Simulation summary

[rev-vdW-DF2] N adatom on Mo(110) already carrying 8.9 Cl atoms/nm², 1.12 nm² cell (remark: the layer rearranges into a higher form than its reference, and a lower one may exist): Bader net charge Q_ads = -1.36 e, adsorbate-induced work function change = 0.14 eV, upper end of the adsorbate's harmonic vibrational spectrum = 664 cm-1
[rev-vdW-DF2] HCO adsorbed on the (211) surface of rhodium precovered with 1.7 hfac per nm², 1.78 nm² cell, hfac: hexafluoroacetylacetonate (remark: the layer has a lower arrangement that the search missed; the search may have missed a lower arrangement of the layer): Bader net charge Q_ads = -0.19 e, adsorbate-induced work function change = -0.05 eV, upper end of the adsorbate's harmonic vibrational spectrum = 2851 cm-1
[rev-vdW-DF2] RuOF4 adsorbed on Ru(0001) precovered with 15.7 Zn per nm², 1.02 nm² cell (remark: an adsorbed state may be short-lived): Bader net charge Q_ads = -1.70 e, adsorbate-induced work function change = 1.05 eV, upper end of the adsorbate's harmonic vibrational spectrum = 625 cm-1
[rev-vdW-DF2] NH3 adsorbed on Ir(111) precovered with 2.5 Me-amd per nm², 1.61 nm² cell, Me-amd: N,N'-dimethylacetamidinate: Bader net charge Q_ads = 0.17 e, adsorbate-induced work function change = -0.22 eV, upper end of the adsorbate's harmonic vibrational spectrum = 3425 cm-1
[rev-vdW-DF2] adsorbed Al(C2H5) on the Al/Cu-terminated (001) facet of the η2 phase of CuAl (lattice parameters a > c > b): Bader net charge Q_ads = 0.46 e, adsorption-induced work function change at a coverage of one adsorbate per 1.23 nm² = 0.20 eV, upper end of the adsorbate's harmonic vibrational spectrum = 2983 cm-1
[rev-vdW-DF2] CHCHCH surface species on NiSi(010) with Ni and Si in the outermost layer (axis lengths b < a < c): Bader net charge Q_ads = -1.87 e, adsorption-induced work function change at a coverage of one adsorbate per 1.16 nm² = -0.41 eV, upper end of the adsorbate's harmonic vibrational spectrum = 3014 cm-1